Calculated properties

Mo(110)-(2×1)-O (θ = 1/2, 3-fold hollow sites), surface Mo atom (bonded to 2 O and 10 Mo, and to C of the adsorbate; 1.1 Å below the adsorbate-free surface's top heavy atom) beside intact adsorbed CF2, adsorbed at a surface density of 0.89 × 10¹⁴ per cm² | RPBE ΔSCF on r2SCAN+rVV10 geometries (remark: its lab check passed, but had no case like this) | EB(Mo 3d5/2) (EF = 0, calibrated to one experimental line): 228.06 eV | Mo 3d5/2 core-level shift with respect to the substrate line: 0.16 eV